First-principles data

Within HSE06, monoclinic Na2Co(NO3)4 (space group P2_1/c) is found to have a calculated Eg of 5.08 eV.
Within HSE06, triclinic lead gold iodide Pb2AuI7 (space group P-1) is found to have a calculated Eg of 1.42 eV.
Within HSE06, trigonal AlCrAsO6 (space group P-31c) is found to have a calculated Eg of 0.82 eV.
Experimentally, EuS (Fm-3m) has an optical gap of 1.65 eV. rock-salt EuS (space group Fm-3m) was studied in HSE06, where its calculated Eg equals 0.32 eV.
Within r2SCAN, Mn2ZrSe4 (space group P4122) is found to have a calculated Eg of 0.27 eV.
monoclinic Pb3Te2At2 (space group C2/m) was studied in r2SCAN+rVV10, where its calculated Eg equals 1.31 eV.
Tl2TeAt4 (space group I4/mmm) was studied in HSE06, where its calculated Eg equals 1.40 eV.
triclinic C9H10ClFO2S (space group P-1) was studied in HSE06, where its calculated Eg equals 4.91 eV.
La2CoAuC (space group P4/mmm) was studied in HSE06, where its calculated Eg equals 0.00 eV.
Sc3SbP (space group Pmmn) was studied in r2SCAN, where its calculated Eg equals 0.00 eV.
Within HSE06, tetragonal cadmium bismuth iodide Cd2BiI (space group I-42d) is found to have a calculated Eg of 0.55 eV.
Within GW (G0W0 from r2SCAN), trigonal Ba3TeS2 (space group P-3m1) is found to have a calculated Eg of 3.01 eV.